DFT results

compound & symmetry & case & method & result \\
\hline
4H-silicon carbide & - & N$_{i}$-N$_{C}$ complex, 4H polytype, charge +1, spin 1/2, on the quasi-cubic site of C, about Cs symmetry, nucleus: Si with 2 N at 1.67 to 1.85 Å and 2 C at 1.86 Å, 2.45 Å from the atom with the most spin & HSE06 & net spin on the atom (in its Voronoi cell) 0.030 electrons; net s spin on the atom (in its PAW sphere) 0.011 electrons; net p spin on the atom (in its PAW sphere) 0.007 electrons; net d spin on the atom (in its PAW sphere) 0.008 electrons \\
diamond cubic Si & Fd-3m & Pd on Si's site, charge +1, spin 1/2, about C3v symmetry, nucleus: Si with 3 Si at 2.34 Å and 1 Pd at 2.40 Å, with the most spin & r²SCAN on HSE06 geometries & net spin on the atom (in its Voronoi cell) 0.271 electrons \\